Computed values

crystal & space group & system & method & remark & result \\
\hline
orthorhombic HfW$_2$TiO$_8$ (hafnium tungsten titanium oxide) & #65 & +1% uniaxial strain along [001] & PBEsol & - & density of states within about 0.4 eV of the Fermi level 0.411 states/eV per atom; energy relative to the unstrained cell 1.083 meV/atom; uniaxial stress, positive in tension 3.303 GPa \\
tetragonal Ag$_2$Li$_4$BiSb (silver lithium bismuth antimonide) & #129 & +1% uniaxial strain along [100] & PBE & - & density of states within about 0.4 eV of the Fermi level 0.176 states/eV per atom \\
trigonal Ti$_5$TaAl$_2$C$_4$ (titanium tantalum aluminum carbide) & #156 & +1.2% biaxial strain in the (0001) plane & revTPSS & - & density of states within about 0.4 eV of the Fermi level 0.321 states/eV per atom \\
TaW3S8 & Pmm2 & -3% biaxial strain in the (010) plane, other dimensions held & LDA & - & density of states within about 0.4 eV of the Fermi level 0.270 states/eV per atom \\
tetragonal Co$_3$Pt$_2$Si$_{10}$ (cobalt platinum silicide) & #139 & - & TPSS & - & density of states within about 0.4 eV of the Fermi level 0.231 states/eV per atom \\
trigonal Cr$_2$WAlN$_4$ (chromium tungsten aluminum nitride) & #156 & - & PBE & doubtful & density of states within about 0.4 eV of the Fermi level 0.614 states/eV per atom \\
Mo3ReS8 & Pmm2 & -1.6% biaxial strain in the (010) plane & LDA & - & density of states within about 0.4 eV of the Fermi level 0.239 states/eV per atom \\
Co3Ni3P2As4 & Cm & +1.6% biaxial strain in the (010) plane, other dimensions held & PBEsol & - & density of states within about 0.4 eV of the Fermi level 0.490 states/eV per atom; mean in-plane stress, positive in tension 5.324 GPa \\
orthorhombic K$_4$AgInH$_8$ (potassium silver indium hydride) & #65 & - & PBE & - & density of states within about 0.4 eV of the Fermi level 0.307 states/eV per atom \\
trigonal HfCr$_5$CN$_5$ & #156 & - & PBE & doubtful & density of states within about 0.4 eV of the Fermi level 0.613 states/eV per atom \\
trigonal Al$_6$N$_5$P & #156 & - & PBE+D3(BJ) & - & density of states within about 0.4 eV of the Fermi level 0.069 states/eV per atom \\
HfMo2ReS8 & P3m1 & on the lattice of TiMo2ReS8 & PBE+D3(BJ) & - & density of states within about 0.4 eV of the Fermi level 0.284 states/eV per atom; spin polarisation near the Fermi level 18.16 %; largest spin moment on one atom 0.448 μB \\
trigonal SbTaC$_2$ & #156 & - & PBE+D3(BJ) & - & density of states within about 0.4 eV of the Fermi level 0.246 states/eV per atom \\
monoclinic HfTiSe$_3$Te & #11 & - & LDA & - & density of states within about 0.4 eV of the Fermi level 0.355 states/eV per atom \\
trigonal ScB$_5$N$_6$ & #156 & - & PBE & doubtful & density of states within about 0.4 eV of the Fermi level 0.102 states/eV per atom \\
trigonal ordered Hf$_{0.5}$Zr$_{0.5}$N & #164 & - & PBE & - & density of states within about 0.4 eV of the Fermi level 0.253 states/eV per atom \\
tetragonal GdCo$_4$B$_4$ (gadolinium cobalt boride) & #137 & +1.2% uniaxial strain along [110] & PBE & - & density of states within about 0.4 eV of the Fermi level 0.629 states/eV per atom; spin polarisation near the Fermi level -0.65 %; largest spin moment on one atom 6.764 μB; energy relative to the unstrained cell 1.546 meV/atom; uniaxial stress, positive in tension 4.146 GPa \\
Mn5Si3 & P63/mcm & +2% uniaxial strain along [11-20] & r²SCAN & - & density of states within about 0.4 eV of the Fermi level 0.953 states/eV per atom \\
trigonal Cu$_6$S$_5$Te & #156 & - & revPBE & - & density of states within about 0.4 eV of the Fermi level 0.824 states/eV per atom \\
Hf3Ni2Si3 & Cmcm & -2% biaxial strain in the (001) plane & PBEsol & - & density of states within about 0.4 eV of the Fermi level 0.503 states/eV per atom; energy relative to the unstrained cell 14.38 meV/atom; mean in-plane stress, positive in tension -7.674 GPa \\
W8SiCN6 & Fmm2 & -1% uniaxial strain along [100] & PBEsol & - & density of states within about 0.4 eV of the Fermi level 0.421 states/eV per atom; energy relative to the unstrained cell 2.026 meV/atom; uniaxial stress, positive in tension -5.694 GPa \\
hexagonal NaC$_{12}$ (sodium carbide) & #191 & - & r²SCAN & - & density of states within about 0.4 eV of the Fermi level 0.127 states/eV per atom \\
NiSnSe & P213 & -3% biaxial strain in the (111) plane, other dimensions held & PBE & - & density of states within about 0.4 eV of the Fermi level 0.321 states/eV per atom; mean in-plane stress, positive in tension -7.312 GPa \\
orthorhombic TiTaO$_4$ (titanium tantalum oxide) & #31 & - & PBEsol & - & density of states within about 0.4 eV of the Fermi level 0.473 states/eV per atom; spin polarisation near the Fermi level 33.28 %; largest spin moment on one atom 0.349 μB \\